PBEsol on r2SCAN+rVV10 geometries predicts that Pb-substituted perovskite CaTiO₃ (4 Pb on Ca sites per 8 formula units) (one special quasirandom structure relaxed to zero stress, space group P42mc, pseudocubic a ≤ b ≤ c) (remark: not checked against measurements; functionals give different forms of the perovskite cell; one mode may be slightly unstable) has an average BEC of Ca along a of 2.66 e, a bb component of the Born effective charge tensor averaged over Ca sites of 2.66 e, a mean calcium Born dynamical charge along c of 2.60 e, an average BEC of Pb along a of 3.38 e, a bb component of the Born effective charge tensor averaged over Pb sites of 3.38 e and a mean lead Born dynamical charge along c of 3.67 e.